DFT results

## rhombohedral Sr2CuO2Br (R-3m), (11-20) facet, 8.0 Å slab
PBEsol results
theoretical band gap: 1.56 eV

## orthorhombic Cu2SiTe3 (Fdd2), (010) facet, 12.5 Å slab
HSE06 results
electron affinity: 4.96 eV

## trigonal Sc6PtTe2 (P31m), neutral Sc vacancy (12-fold site), 27-atom simulation cell
r2SCAN results
density of states within about 0.4 eV of the Fermi level: 0.897 states/eV per atom

## trigonal Al2SiGeO6 (P31m)
RPA@r2SCAN results
energy of formation: -2.78 eV/atom

## hexagonal Mg2RuSn (P63/mmc), neutral antisite Mg on the Ru sublattice, supercell size: 32 atoms, reference: pure elements
r2SCAN+rVV10 results
defect formation energy: 0.72 eV

## monoclinic TaW2S3Se3 (Cm), 2D slab, 2-layer stack
r2SCAN results
density of states within about 0.2 eV of the Fermi level: 0.318 states/eV per atom

## Zr3RhN, (110) film, about 9 Å thick (on the ordered crystal's own axes), with Ti for the outermost Zr
r2SCAN results
work function: 3.49 eV

## tetragonal BaCuSn3 (I4mm), (100) facet, 7.3 Å slab
r2SCAN results
remark: doubtful: it includes the strain energy of another functional's geometry
surface energy: 0.51 J/m2